Computed values

compound; symmetry; case; theory; remark; result
TiB2; P6/mmm; Pt impurity, rich limits from the elemental reference phases or the onset of spontaneous vacancy formation, neglecting secondary compound phases; PBEsol on r²SCAN geometries; "not checked against measurements; may not be converged with the cell's size; this route is in doubt"; "equilibrium Ea for interstitial diffusion from the ground-state site, Ti-rich 8.02 eV; equilibrium Ea for interstitial diffusion from the ground-state site, B-rich 9.50 eV"
CoSi2; Fm-3m; Cd impurity, rich limits from the elemental reference phases or the onset of spontaneous vacancy formation, neglecting secondary compound phases; r2SCAN meta-GGA; not checked against measurements; "equilibrium Ea for interstitial diffusion from the ground-state site, Co-rich 4.05 eV; equilibrium Ea for interstitial diffusion from the ground-state site, Si-rich 3.55 eV"